Relaxed structures from a DFT study of Ce on Al's site in InAlP2 (P-4m2)

They can include metastable forms and reference structures, such as a clean host or a free molecule. Learned potentials proposed many of the starting structures, and made any amorphous part.

A periodic cell (Al11CeIn12P24, charge +1), relaxed in r2SCAN:
48
Lattice="-4.0164 -8.0328 -5.6938 4.0164 -8.0328 5.6938 -8.0328 4.0164 5.6938" pbc="T T T"
Al -6.155 -6.035 -2.86
Al -2.016 -10.172 -2.839
P -2.058 -12.135 -1.577
P -5.983 -4.032 -1.596
P -1.989 -4.05 -1.583
P -6.026 -8.02 -1.544
P -2.017 -8.408 -1.277
In -7.969 -4.026 -0.064
In -8.034 -7.996 0.017
In -3.983 -4.01 -0.016
In -4.102 -8.055 0.107
P -0.304 -14.036 1.379
P -7.696 -1.94 1.378
P 0.002 -6.006 1.533
P -3.912 -2.003 1.532
P 0.028 -1.988 1.545
P -4.062 -10.079 1.6
P -0.003 -10.094 1.576
P -8.039 -5.969 1.576
P -4.015 -5.996 1.559
Ce -10.02 -2.392 2.642
Al 1.997 -10.092 2.847
Al -2.026 -10.04 2.837
Al -1.993 -6 2.828
Al -6.055 -10.042 2.877
Al -6.018 -5.992 2.855
Al -5.865 -1.982 2.853
Al -1.957 -2 2.858
P 1.954 -8.076 4.088
P -6.028 -8.013 4.133
P -1.979 -8.011 4.083
P -6.019 -3.986 4.141
P -2.005 -4.006 4.134
P -6.011 0.017 4.145
P -6.036 -12.04 4.173
In 3.94 -8.078 5.617
In -8.074 -7.976 5.615
In -3.973 -7.929 5.616
In -0.014 -8.027 5.689
In -4.002 -3.986 5.696
In -0.021 -4.018 5.702
In -8.026 0.009 5.676
In -7.95 -4.049 5.78
P -4.043 -5.997 7.24
P -0.1 -6.024 7.238
P -4.019 -1.983 7.243
Al -6.031 -2.056 8.516
Al -2.057 -6.016 8.551

A periodic cell (Al11CeIn12P24, charge -1, atomic moments summing to 1.3 μB), relaxed in r2SCAN:
48
Lattice="-4.0164 -8.0328 -5.6938 4.0164 -8.0328 5.6938 -8.0328 4.0164 5.6938" pbc="T T T"
Al -6.147 -6.041 -2.896
P -2.043 -12.091 -1.595
P -6.018 -8.019 -1.559
P -6.013 -4.05 -1.603
P -1.992 -8.355 -1.31
P -2.005 -3.735 -1.345
In -4.012 -12.049 0.004
In -8.013 -8.024 0.004
In -8.003 -4.055 -0.045
In -4.077 -3.974 0.05
In -4.064 -8.055 0.067
P -0.32 -14.064 1.343
P -7.698 -1.998 1.355
P 0.01 -6.02 1.536
P -4.058 -10.071 1.594
P 0 -10.088 1.578
P -8.013 -6.021 1.563
P -4.011 -6.011 1.564
P -3.94 -1.97 1.586
P 0.056 -1.964 1.587
Al -2.026 -10.047 2.841
Al -1.985 -6.004 2.824
Ce -10.038 -2.042 2.846
Al -6.051 -10.056 2.873
Al 1.981 -9.992 2.858
Al -10.01 -6.085 2.863
Al -6.007 -6.02 2.86
Al -5.914 -1.982 2.862
Al -1.948 -1.998 2.858
P -6.025 -8.034 4.137
P -1.99 -8.01 4.083
P 1.958 -8.001 4.093
P -5.999 -4.001 4.139
P -1.989 -4.011 4.128
P -6.048 -12.056 4.158
P -6.022 0.014 4.159
In 3.95 -8.082 5.632
In -8.076 -7.995 5.628
In -3.979 -7.978 5.643
In -0.018 -8.031 5.686
In -3.987 -4.01 5.69
In -7.959 -4.053 5.752
In -7.986 0.042 5.754
P -4.059 -6.012 7.245
P -0.119 -6.026 7.238
P -4.012 -2.004 7.239
Al -6.026 -2.012 8.512
Al -2.075 -6.021 8.556

A periodic cell (Al11CeIn12P24, atomic moments summing to 0.9 μB), relaxed in r2SCAN with forces of up to 0.14 eV/Å left:
48
Lattice="-4.0164 -8.0328 -5.6938 4.0164 -8.0328 5.6938 -8.0328 4.0164 5.6938" pbc="T T T"
Al -6.142 -6.04 -2.885
Ce -2.011 -6.056 -2.84
P -2.047 -12.098 -1.592
P -6.003 -4.044 -1.593
P -6.016 -8.019 -1.547
P -1.996 -8.363 -1.315
P -2.003 -3.725 -1.346
In -0.051 -12.016 -0.068
In -7.995 -4.051 -0.052
In -8.02 -8.022 0.003
In -4.062 -8.071 0.076
In -4.068 -3.962 0.058
P -0.319 -14.064 1.347
P -7.703 -1.994 1.358
P 0.008 -6.021 1.523
P -4.055 -10.081 1.597
P -0.001 -10.09 1.575
P -8.015 -6.017 1.558
P -4.009 -6.01 1.553
P -3.937 -1.962 1.586
P 0.05 -1.962 1.585
Al -2.022 -10.049 2.842
Al -1.985 -6.005 2.821
Al -6.053 -10.054 2.873
Al 1.982 -9.983 2.854
Al -10.013 -6.098 2.859
Al -6.009 -6.017 2.852
Al -5.913 -1.984 2.858
Al -1.948 -1.996 2.864
P -6.029 -8.029 4.141
P -1.983 -8.013 4.084
P 1.96 -7.997 4.098
P -6.006 -4.005 4.139
P -1.995 -4.013 4.131
P -6.045 -12.055 4.16
P -6.022 0.013 4.157
In 3.95 -8.078 5.63
In -3.972 -7.98 5.633
In -0.013 -8.025 5.688
In -3.997 -4.012 5.69
In -0.001 -4.021 5.696
In -7.964 -4.064 5.755
In -7.982 0.052 5.757
P -4.057 -6.018 7.242
P -0.108 -6.025 7.239
P -4.015 -2.004 7.237
Al -2.07 -6.022 8.549
Al -6.028 -2.014 8.509

A periodic cell (Al11CeIn12P24, charge +1), relaxed in r2SCAN with forces of up to 0.18 eV/Å left:
48
Lattice="-4.0164 -8.0328 -5.6938 4.0164 -8.0328 5.6938 -8.0328 4.0164 5.6938" pbc="T T T"
Al -6.003 -6.046 -2.877
P -6.046 -8.028 -1.552
P -5.996 -4.033 -1.623
P -1.998 -12.118 -1.521
P -2.073 -8.327 -1.368
P -2.054 -3.736 -1.413
In -8.023 -4.101 -0.142
In -12.031 -3.999 0.016
In -4.103 -3.978 0.048
In 0.015 -3.935 0.046
In -4.123 -8.057 0.083
In 0.022 -8.084 0.055
P -7.63 -1.998 1.204
P -8.048 -6.015 1.521
P 0.004 -6.004 1.506
P -3.897 -1.966 1.544
P 0.058 -14.069 1.603
P -4.045 -10.069 1.584
P 0.015 -10.063 1.577
P -4.023 -6.004 1.551
P 0.053 -1.976 1.591
Al -6.055 -10.045 2.835
Al -2.015 -10.026 2.833
Al -6.046 -6.017 2.815
Al -1.989 -5.989 2.805
Al -5.868 -1.985 2.787
Al -10.008 -6.144 2.867
Al -1.942 -2.006 2.87
Ce -9.551 -2.028 3.048
P -6.062 -12.056 4.104
P -6.051 -8.024 4.107
P -1.959 -7.991 4.067
P -6.072 -3.985 4.084
P -2.007 -4.015 4.132
P -6.081 0.001 4.09
P 2.028 -7.959 4.152
In -3.986 -7.923 5.552
In -8.011 -8.058 5.717
In 0.005 -8.004 5.673
In -4.04 -3.988 5.653
In -0.009 -4.021 5.697
In -4.06 0.001 5.659
P -4.037 -6.005 7.204
P 0.001 -6.022 7.243
P -4.031 -1.994 7.209
Al -2.025 -6.019 8.493
Al -6.011 -5.902 8.54
Al -6.017 -2 8.514

A periodic cell (Al11CeIn12P24, charge +1), relaxed in r2SCAN with forces of up to 0.16 eV/Å left:
48
Lattice="-4.0164 -8.0328 -5.6938 4.0164 -8.0328 5.6938 -8.0328 4.0164 5.6938" pbc="T T T"
Al -6.156 -6.052 -2.886
P -2.08 -11.989 -1.622
P -6.038 -8.023 -1.564
P -2.011 -7.993 -1.585
P -5.999 -4.044 -1.625
P -2.038 -3.634 -1.306
In -0.086 -12.001 -0.111
In -7.999 -4.109 -0.087
In -4.019 -8.022 -0.025
In -4.12 -3.975 0.083
In 0.054 -3.953 0.082
P -0.32 -14.07 1.344
P -7.698 -2.062 1.353
P -0.031 -10.05 1.511
P -4.033 -10.033 1.525
P -8.017 -6.038 1.541
P -4.02 -6.028 1.543
P -0.014 -6.009 1.522
P -3.958 -1.959 1.583
P 0.028 -1.933 1.569
Ce -10.027 -1.623 2.619
Al -6.034 -10.048 2.82
Al -2.029 -10.049 2.804
Al 1.946 -9.899 2.831
Al -10.024 -5.96 2.827
Al -6.015 -6.034 2.84
Al -2.003 -5.997 2.819
Al -5.91 -2.004 2.875
Al -1.97 -1.998 2.86
P -6.036 -12.051 4.121
P -6.034 -8.058 4.138
P -1.972 -8.023 4.067
P 1.951 -7.934 4.088
P -6.019 -4.028 4.129
P -2.022 -4.015 4.131
P -6.044 0 4.15
In -3.954 -8.015 5.596
In -0.015 -8.019 5.69
In -8.036 -4 5.665
In -4.027 -4.046 5.694
In -0.027 -4.014 5.687
In -4.012 -0.02 5.695
P -4.079 -6.072 7.246
P -0.115 -6.018 7.231
P -4.026 -2.027 7.232
Al -2.076 -6.039 8.541
Al -6.04 -1.942 8.496
In -4.067 -4.059 11.289

A periodic cell (Al11CeIn12P24, charge -1, atomic moments summing to 1.3 μB), relaxed in r2SCAN with forces of up to 0.22 eV/Å left:
48
Lattice="-4.0164 -8.0328 -5.6938 4.0164 -8.0328 5.6938 -8.0328 4.0164 5.6938" pbc="T T T"
Al -6.166 -6.057 -2.897
P -2.06 -12.121 -1.606
P -6.029 -8.031 -1.557
P -6.015 -4.066 -1.611
P -2.003 -3.833 -1.41
P -2.012 -8.395 -1.294
In -0.065 -12.007 -0.08
In -8.02 -8.037 0.014
In -7.988 -4.065 -0.049
In -4.058 -3.998 0.023
In -4.079 -8.078 0.075
P -0.377 -14.063 1.307
P -7.613 -1.985 1.3
P 0.001 -6.031 1.519
P -4.061 -10.094 1.594
P -0.01 -10.093 1.567
P -8.022 -6.031 1.566
P -4.019 -6.024 1.556
P -3.91 -1.996 1.562
P 0.045 -1.986 1.567
Ce -10.008 -2.159 2.717
Al -2.03 -10.061 2.838
Al 1.972 -10.036 2.849
Al -1.989 -6.013 2.811
Al -5.88 -1.996 2.849
Al -6.051 -10.067 2.875
Al -10.027 -6.113 2.861
Al -6.012 -6.029 2.858
Al -1.942 -2.01 2.86
P -6.031 -8.043 4.139
P -1.986 -8.017 4.064
P 1.942 -8.039 4.085
P -6.004 -4.01 4.132
P -1.999 -4.026 4.126
P -6.052 -12.06 4.165
P -6.012 -0.002 4.151
In 3.928 -8.093 5.622
In -3.966 -7.961 5.622
In -0.028 -8.047 5.684
In -7.969 -4.065 5.744
In -3.997 -4.016 5.69
In -0.006 -4.037 5.696
In -7.999 0.025 5.727
P -4.06 -6.015 7.245
P -0.133 -6.042 7.235
P -4.017 -2.017 7.247
Al -6.042 -2.045 8.502
Al -2.081 -6.029 8.562

A periodic cell (Al11CeIn12P24, charge +1), relaxed in r2SCAN with forces of up to 0.27 eV/Å left:
48
Lattice="-4.0164 -8.0328 -5.6938 4.0164 -8.0328 5.6938 -8.0328 4.0164 5.6938" pbc="T T T"
Al -6.128 -6.033 -2.863
Ce -2.042 -6.09 -2.828
P -2.044 -12.087 -1.578
P -6.013 -8.025 -1.555
P -6.004 -4.028 -1.581
P -1.994 -8.306 -1.356
P -1.995 -3.812 -1.414
In -8.018 -8.023 0.002
In -8.008 -4.05 -0.046
In -4.073 -8.061 0.076
In -4.059 -3.979 0.055
P -0.241 -14.054 1.397
P -7.807 -1.992 1.428
P 0.005 -6.019 1.54
P -4.048 -10.075 1.584
P -0.009 -10.08 1.57
P -8.014 -6.014 1.557
P -4.002 -6.013 1.555
P -3.959 -1.971 1.571
P 0.035 -1.966 1.573
Al -2.027 -10.04 2.842
Al 1.991 -9.988 2.838
Al -10.017 -6.1 2.839
Al -6.008 -6.016 2.849
Al -1.989 -6.009 2.837
Al -6.051 -10.048 2.858
Al -5.929 -1.987 2.864
Al -1.967 -2.003 2.857
P -6.037 -12.047 4.148
P -6.024 -8.031 4.133
P -1.992 -8.02 4.102
P 1.969 -8.01 4.109
P -6.007 -4.006 4.135
P -2.001 -4.011 4.13
P -6.018 0.015 4.15
In -8.065 -7.985 5.619
In -3.988 -7.974 5.641
In -0.013 -8.021 5.691
In -3.997 -4.008 5.691
In -0.012 -4.022 5.696
In -7.951 -4.044 5.756
In -7.973 0.035 5.751
P -4.044 -6.014 7.244
P -0.078 -6.024 7.242
P -4.02 -2.001 7.237
Al -2.051 -6.02 8.544
Al -6.023 -2.013 8.517
In -4.06 -4.06 11.319

A periodic cell (Al11CeIn12P24, charge -1, atomic moments summing to 1.3 μB), relaxed in r2SCAN with forces of up to 0.12 eV/Å left:
48
Lattice="-4.0164 -8.0328 -5.6938 4.0164 -8.0328 5.6938 -8.0328 4.0164 5.6938" pbc="T T T"
Al -6.123 -6.054 -2.905
P -2.06 -12.108 -1.614
P -6.008 -8.027 -1.559
P -6.001 -4.069 -1.611
P -1.997 -3.822 -1.395
P -2.001 -8.381 -1.31
In -0.058 -12.034 -0.079
In -7.994 -4.066 -0.054
In -8.009 -8.031 0.001
In -4.055 -3.972 0.039
In -4.063 -8.062 0.076
P -0.335 -14.086 1.313
P -7.642 -1.993 1.301
P 0.009 -6.035 1.516
P -4.062 -10.082 1.597
P 0 -10.118 1.57
P -8.022 -6.024 1.555
P -4.017 -6.009 1.558
P -3.926 -1.98 1.588
P 0.048 -1.981 1.57
Al -2.022 -10.061 2.841
Al -1.983 -6.01 2.81
Ce -10.007 -2.121 2.76
Al -5.916 -1.983 2.846
Al -6.051 -10.069 2.875
Al 1.977 -10.036 2.856
Al -10.026 -6.1 2.862
Al -6.017 -6.022 2.854
Al -1.941 -2.006 2.858
P -6.033 -8.039 4.131
P -1.986 -8.009 4.064
P 1.945 -8.038 4.075
P -6.013 -4.003 4.127
P -1.997 -4.021 4.123
P -6.02 0.01 4.148
P -6.049 -12.063 4.159
In 3.937 -8.105 5.617
In -3.975 -7.969 5.624
In -0.024 -8.038 5.684
In -3.999 -4.016 5.685
In -0.004 -4.029 5.699
In -7.986 0.027 5.74
In -7.964 -4.08 5.75
P -4.06 -6.02 7.238
P -0.112 -6.034 7.243
P -4.015 -2.011 7.235
Al -2.073 -6.023 8.548
Al -6.034 -2.035 8.507

A periodic cell (Al23CeIn24P48, charge +1), relaxed in r2SCAN with forces of up to 0.22 eV/Å left:
96
Lattice="0 8.0328 11.3876 8.0328 -12.0491 0 8.0328 12.0491 0" pbc="T T T"
In 4.015 -4.039 -0.001
In 8.043 -0.023 0.003
In 12.042 -0.023 0.004
In 8.034 8.008 -0.001
P 7.762 -10.038 1.387
P 4.293 2.017 1.379
P 8.028 -6.026 1.548
P 8.094 1.991 1.532
P 11.989 1.991 1.533
P 4.022 6.023 1.546
P 8.033 5.998 1.543
P 12.048 5.999 1.543
P 4.003 -2.035 1.568
P 8.028 -2.021 1.554
P 12.05 -2.022 1.554
P 8.038 10.013 1.565
Al 6.016 -6.037 2.842
Al 10.041 -5.939 2.833
Al 10.037 -1.995 2.845
Ce 2.013 1.848 2.843
Al 6.136 1.996 2.841
Al 13.944 1.994 2.843
Al 10.039 5.939 2.836
Al 6.03 6.011 2.842
Al 6.024 -2.028 2.853
Al 10.04 1.976 2.858
Al 10.035 9.861 2.872
Al 6.018 10.02 2.853
P 6.025 -4.034 4.145
P 10.043 -3.974 4.15
P 6.029 -0.012 4.142
P 14.049 -0.015 4.144
P 6.037 4.001 4.136
P 10.043 3.964 4.148
P 14.048 4.001 4.133
P 6.027 8.014 4.145
P 10.04 -0.015 4.156
P 2.012 4.206 4.224
P 10.041 7.894 4.164
P 10.032 11.671 4.377
In 8.033 -4.027 5.694
In 8.035 -0.019 5.706
In 12.043 -0.02 5.707
In 4.05 4.043 5.715
In 8.041 3.991 5.694
In 12.046 3.991 5.694
In 16.036 4.044 5.707
In 4.019 8.024 5.694
In 8.029 7.992 5.7
In 12.055 7.993 5.699
In 4.085 -0.069 5.774
In 7.953 11.978 5.782
P 4.005 2.004 7.223
P 8.029 1.99 7.246
P 12.049 1.99 7.246
P 8.038 5.987 7.244
P 12.042 5.987 7.243
P 8.042 14.058 7.221
P 8.023 -6.02 7.262
P 8.035 -2.029 7.252
P 4.024 6.033 7.264
P 4.013 10.02 7.254
P 8.012 9.966 7.292
P 12.067 9.973 7.284
Al 10.039 -2.025 8.544
Al 6.01 2.005 8.522
Al 10.037 1.997 8.539
Al 2.005 6.007 8.546
Al 6.038 5.989 8.535
Al 10.04 5.996 8.541
Al 14.039 5.989 8.533
Al 10.038 14.044 8.535
Al 6.035 14.058 8.517
Al 6.039 -2.045 8.556
Al 6.005 10.002 8.56
Al 10.039 10.011 8.556
P 5.99 -0.004 9.795
P 10.041 -0.014 9.834
P 2.009 3.999 9.835
P 6.02 3.995 9.836
P 10.041 3.997 9.841
P 14.063 3.995 9.836
P 2.007 8.019 9.849
P 6.053 7.984 9.825
P 10.043 7.999 9.837
P 14.028 7.987 9.82
P 6.064 12.049 9.789
P 10.042 12.034 9.819
In 7.992 0.054 11.324
In 4.056 7.96 11.344
In 16.023 7.962 11.343
In 4.061 12.109 11.316
In 8.028 4.012 11.383
In 12.054 4.013 11.383
In 8.041 12.033 11.376
In 12.043 12.034 11.378

A periodic cell (Al23CeIn24P48, charge -1, atomic moments summing to 1.3 μB), relaxed in r2SCAN with forces of up to 0.13 eV/Å left:
96
Lattice="0 8.0328 11.3876 8.0328 -12.0491 0 8.0328 12.0491 0" pbc="T T T"
In 4.023 -4.024 0.002
In 8.031 -4.008 0.006
In 12.057 -3.999 -0.001
In 8.042 0.007 0.004
In 12.047 0.004 0.005
In 8.038 8.028 0
P 7.721 -10.039 1.359
P 4.29 2.03 1.373
P 8.082 2.015 1.542
P 11.966 2.01 1.544
P 4.011 6.048 1.548
P 8.022 6.009 1.538
P 12.045 6.007 1.539
P 8.024 -6.011 1.558
P 4.007 -2.025 1.56
P 8.022 -1.998 1.551
P 12.047 -1.998 1.556
P 8.032 10.024 1.565
Al 6.014 -6.021 2.843
Al 10.04 -5.899 2.849
Al 10.035 -1.954 2.839
Al 6.108 2.013 2.825
Al 13.95 2.008 2.819
Al 6.021 6.026 2.84
Al 10.035 5.953 2.824
Al 6.02 -2.013 2.852
Ce 1.983 1.956 2.904
Al 10.025 1.999 2.861
Al 10.038 9.897 2.866
Al 6.021 10.039 2.852
P 6.025 -4.021 4.148
P 10.036 -3.922 4.144
P 6.033 0.002 4.137
P 14.051 0.004 4.137
P 6.035 4.017 4.133
P 10.045 3.986 4.144
P 14.057 4.012 4.126
P 10.039 7.909 4.139
P 6.021 8.028 4.147
P 10.042 0.012 4.159
P 2.027 4.339 4.303
P 10.04 11.669 4.365
In 8.009 -7.97 5.717
In 8.037 -4.009 5.702
In 8.034 -0.001 5.705
In 12.054 -0.003 5.708
In 8.039 4.014 5.689
In 12.054 4.015 5.686
In 4.067 4.084 5.737
In 4.011 8.044 5.699
In 8.039 8.02 5.694
In 12.045 8.019 5.696
In 4.072 -0.05 5.753
In 7.981 11.993 5.758
P 4.002 2.022 7.216
P 8.023 2.012 7.242
P 12.048 2.013 7.241
P 8.034 6.01 7.242
P 12.032 6.008 7.24
P 8.033 14.073 7.209
P 8.01 -5.994 7.282
P 8.028 -2.008 7.255
P 4.036 6.068 7.29
P 4.004 10.04 7.261
P 7.998 9.99 7.293
P 12.065 9.996 7.286
Al 10.034 -2.006 8.548
Al 6.004 2.022 8.513
Al 10.038 2.01 8.53
Al 2.008 6.031 8.548
Al 6.047 6.016 8.547
Al 10.036 6.013 8.539
Al 14.027 6.016 8.537
Al 10.035 10.028 8.544
Al 6.037 14.077 8.511
Al 10.035 14.066 8.519
Al 6.034 -2.027 8.558
Al 6.001 10.021 8.564
P 5.999 0.019 9.79
P 10.04 0.008 9.831
P 2.012 4.013 9.828
P 6.024 4.007 9.833
P 10.038 4.009 9.838
P 14.062 4.014 9.831
P 2.008 8.034 9.844
P 6.044 8.001 9.83
P 10.041 8.018 9.832
P 14.03 8.003 9.818
P 6.052 12.073 9.785
P 10.043 12.054 9.808
In 8 0.053 11.343
In 4.054 12.111 11.338
In 4.043 7.993 11.365
In 16.034 7.982 11.354
In 8.037 12.047 11.368
In 12.05 12.043 11.372

A periodic cell (Al23CeIn24P48, atomic moments summing to 0.9 μB), relaxed in r2SCAN:
96
Lattice="0 8.0328 11.3876 8.0328 -12.0491 0 8.0328 12.0491 0" pbc="T T T"
In 8.029 -4.009 0
In 8.039 0.005 0.003
In 12.041 0.002 0.002
P 7.743 -10.039 1.362
P 4.308 2.022 1.358
P 8.026 -2 1.55
P 8.093 2.015 1.539
P 11.981 2.011 1.539
P 4.014 6.043 1.548
P 8.026 6.011 1.537
P 12.051 6.008 1.539
P 8.033 -6.014 1.551
P 4.011 -2.026 1.559
P 12.052 -1.999 1.553
P 8.037 10.023 1.561
Al 6.019 -6.023 2.843
Al 10.037 -1.951 2.839
Al 6.119 2.011 2.828
Al 13.956 2.006 2.823
Al 6.023 6.025 2.843
Al 10.036 5.96 2.826
Al 10.04 -5.893 2.851
Al 6.022 -2.012 2.853
Ce 2.008 1.989 2.877
Al 10.037 2.004 2.86
Al 10.038 9.901 2.866
Al 6.022 10.037 2.852
P 6.025 -4.02 4.147
P 10.037 -3.917 4.145
P 6.03 0.003 4.139
P 14.049 0.003 4.14
P 6.032 4.015 4.137
P 10.043 3.991 4.145
P 14.054 4.013 4.127
P 10.037 7.918 4.144
P 6.02 8.028 4.146
P 10.041 0.018 4.159
P 2.013 4.343 4.312
P 10.034 11.704 4.342
In 8.034 -4.009 5.696
In 4.064 -0.051 5.747
In 8.031 -0.001 5.702
In 12.049 -0.004 5.705
In 8.038 4.01 5.688
In 12.05 4.011 5.685
In 4.061 4.08 5.737
In 16.024 4.081 5.727
In 4.01 8.042 5.695
In 8.032 8.017 5.693
In 12.045 8.017 5.691
In 7.978 11.992 5.755
P 4.005 2.02 7.215
P 8.027 2.01 7.243
P 12.053 2.011 7.24
P 8.042 6.008 7.238
P 12.04 6.008 7.237
P 8.038 14.072 7.208
P 8.011 -5.988 7.284
P 8.033 -2.008 7.251
P 4.042 6.066 7.286
P 4.01 10.039 7.257
P 8.006 9.99 7.287
P 12.067 9.997 7.278
Al 10.035 -2.006 8.548
Al 6.006 2.021 8.516
Al 10.039 2.011 8.533
Al 2.009 6.033 8.549
Al 6.053 6.015 8.546
Al 10.04 6.013 8.538
Al 14.028 6.02 8.543
Al 10.037 10.028 8.545
Al 6.039 14.077 8.514
Al 10.036 14.065 8.522
Al 6.034 -2.024 8.554
Al 6.005 10.022 8.562
P 5.992 0.018 9.792
P 10.038 0.008 9.835
P 2.01 4.015 9.828
P 6.021 4.009 9.836
P 10.039 4.011 9.838
P 14.06 4.016 9.834
P 2.005 8.037 9.848
P 6.048 8.003 9.826
P 10.039 8.019 9.832
P 14.025 8.012 9.822
P 6.055 12.074 9.787
P 10.041 12.054 9.809
In 7.99 0.053 11.333
In 16.027 7.977 11.349
In 4.055 12.111 11.327
In 4.016 4.007 11.386
In 12.053 4.03 11.383
In 4.047 7.979 11.352
In 8.036 12.047 11.368
In 12.042 12.045 11.37
In 8.035 16.058 11.384

A periodic cell (Al23CeIn24P48, charge +1), relaxed in r2SCAN with forces of up to 0.19 eV/Å left:
96
Lattice="0 8.0328 11.3876 8.0328 -12.0491 0 8.0328 12.0491 0" pbc="T T T"
In 12.06 0.007 0.007
In 8.037 12.026 0.01
P 4.358 2.019 1.303
P 7.95 -10.032 1.512
P 8.039 -6.001 1.55
P 8.036 -2 1.546
P 12.055 -2 1.548
P 8.145 2.015 1.521
P 12.061 2.015 1.544
P 4.02 6.039 1.546
P 8.04 6.013 1.539
P 12.057 6.015 1.541
P 4.012 -2.025 1.556
P 8.037 10.017 1.556
Al 6.026 -6.014 2.843
Al 10.043 -5.867 2.839
Al 6.03 -2.009 2.84
Al 10.044 -1.951 2.839
Al 6.173 2.011 2.803
Al 6.033 6.027 2.835
Al 10.047 5.966 2.833
Al 6.024 10.032 2.849
Al 10.093 2.009 2.851
Al 14.032 2.013 2.85
Al 10.036 9.887 2.852
Ce 2.246 2.007 2.989
P 6.032 -4.01 4.141
P 6.025 0.013 4.121
P 14.056 -0.004 4.141
P 6.026 4.008 4.12
P 10.055 3.993 4.144
P 14.053 4.028 4.141
P 6.032 8.025 4.142
P 10.05 -3.911 4.156
P 10.048 0.023 4.151
P 10.052 7.924 4.155
P 1.995 4.354 4.311
P 10.016 11.717 4.325
In 8.036 -3.997 5.695
In 8.036 0.005 5.692
In 12.051 0.002 5.702
In 8.044 4.006 5.678
In 12.05 4.021 5.7
In 16.005 4.085 5.746
In 8.038 8.014 5.691
In 12.063 8.015 5.696
In 4.028 8.051 5.695
In 4.071 -0.063 5.753
In 4.074 4.084 5.751
In 7.961 11.999 5.767
P 8.044 -1.998 7.248
P 4.017 2.012 7.216
P 8.036 2.011 7.236
P 12.056 2.012 7.242
P 8.053 6.003 7.229
P 8.054 14.075 7.214
P 8.013 -5.975 7.285
P 12.06 6.019 7.252
P 4.042 6.072 7.284
P 4.027 10.047 7.255
P 8.029 9.99 7.282
P 12.086 9.996 7.282
Al 10.051 -2.002 8.54
Al 6.031 2.014 8.527
Al 10.043 2.017 8.533
Al 2.005 6.031 8.549
Al 6.066 6.014 8.534
Al 10.051 6.018 8.536
Al 10.055 10.032 8.55
Al 6.046 14.083 8.509
Al 10.049 14.064 8.528
Al 6.059 -2.016 8.567
Al 14.045 6.038 8.567
Al 6.023 10.024 8.553
P 6.034 0.011 9.822
P 10.045 0.009 9.831
P 2.014 4.016 9.828
P 6.026 4.012 9.827
P 10.044 4.017 9.834
P 14.063 4.018 9.832
P 2.012 8.04 9.843
P 6.078 8.004 9.817
P 10.064 8.023 9.832
P 6.083 12.077 9.778
P 10.067 12.055 9.815
P 14.068 8.035 9.858
In 4.063 7.949 11.315
In 4.072 12.141 11.293
In 8.033 0.032 11.377
In 4.021 4.002 11.379
In 8.033 4.03 11.376
In 12.054 4.033 11.379
In 8.063 8.031 11.384
In 12.067 12.049 11.377
In 8.06 12.056 11.365
In 8.035 16.054 11.378

A periodic cell (Al11CeIn12P24, charge +1), relaxed in r2SCAN with forces of up to 0.15 eV/Å left:
48
Lattice="-4.0164 -8.0328 -5.6938 4.0164 -8.0328 5.6938 -8.0328 4.0164 5.6938" pbc="T T T"
Al -6.19 -6.033 -2.876
Ce -2.238 -5.899 -2.761
P -2.08 -12.057 -1.597
P -6.029 -8.02 -1.564
P -6.026 -4.036 -1.574
P -1.987 -8.239 -1.418
P -2.008 -3.662 -1.306
In -4.06 -8.071 0.044
In -8.038 -4.053 -0.024
In -4.106 -3.956 0.098
In 0.068 -3.982 0.098
P -0.355 -14.07 1.321
P -8.035 -6.038 1.545
P -4.025 -6.027 1.545
P -0.029 -6.038 1.544
P -7.92 -2.021 1.496
P -4.056 -10.072 1.57
P -0.027 -10.091 1.562
P 0.002 -1.958 1.585
P -4.023 -1.949 1.595
Al -2.042 -10.051 2.841
Al -6.067 -10.049 2.844
Al 1.964 -9.933 2.836
Al -10.038 -6.067 2.829
Al -6.034 -6.03 2.842
Al -2.025 -6.026 2.846
Al -6.001 -1.992 2.884
Al -2.01 -2.003 2.858
P -6.047 -12.05 4.136
P -6.04 -8.041 4.13
P -2.034 -8.042 4.117
P 1.939 -7.968 4.106
P -6.021 -4.025 4.135
P -2.027 -4.019 4.122
P -6.046 0.016 4.16
In -8.099 -7.982 5.587
In -4.023 -8.018 5.673
In -0.043 -8.022 5.685
In -7.973 -4.055 5.741
In -4.017 -4.021 5.686
In -0.038 -4.019 5.685
In -4.014 -0.006 5.686
P -4.079 -6.023 7.244
P -0.13 -6.02 7.227
P -4.039 -2.013 7.23
Al -2.09 -6.024 8.545
Al -6.047 -1.985 8.506
In -4.078 -4.091 11.293
